Computed values

Q: What does r²SCAN+SOC give for Pb incorporated on the Mg sublattice in β-Mg2Si (on 1 of 16 sublattice sites) (remark: doubtful: it includes the strain energy of another functional's geometry)?
A: The substitution energy is 1.6 eV.

Q: What does HSE06 give for Se incorporated on the Br sublattice (site 2 of 5) in CsHf2Br9 (P2/c, monoclinic) (on 1 of 36 sublattice sites)?
A: The substitution energy is 2.3 eV.

Task: estimate the PBEsol result for Ba incorporated on the K sublattice in KHgC2N2I (Cmcm, orthorhombic) (on 1 of 6 sublattice sites) (remark: doubtful).
Answer: substitution energy -0.7 eV

Q: What does r²SCAN+D3(BJ) give for Se incorporated on the S sublattice in BSF (P2_1/m, monoclinic) (on 1 of 16 sublattice sites)?
A: The substitution energy is 0.7 eV.